DFT results

## TlLuF6 (thallium lutetium fluoride) in P-6
r2SCAN+rVV10 results
net magnetization: 0.0 μ_B/atom

## TlVMo3S8 (thallium vanadium molybdenum sulfide) in P-6m2
r2SCAN+rVV10 results
net magnetization: 0.0 μ_B/atom